When a (010)-oriented surface of anticotunnite lithium sulfide (5.6 Å film) is calculated with rVV10, the computed band gap is 2.9 eV.